Simulation summary

rev-vdW-DF2 gives CH2C(C)C* + O* → CHC(C)C* + OH* on Ru(10-15) (remark: not checked against measurements) a reaction energy E_rxn, non-interacting separate adsorbates of 1.02 eV.
r²SCAN+rVV10//rev-vdW-DF2 gives CH2C(C)O(ads) → CHC(C)O(ads) + H(ads) on the Mo(321) surface (remark: not checked against measurements) a reaction energy E_rxn, non-interacting separate adsorbates of -0.56 eV.